Simulation summary

orthorhombic BaBr2MgS2Sr in Cmcm, no. 63
functional: DFT-r2SCAN
mixing energy relative to Ba2MgS2Br2 and Sr2MgS2Br2 in the I4/mmm structure: 4.138 meV per atom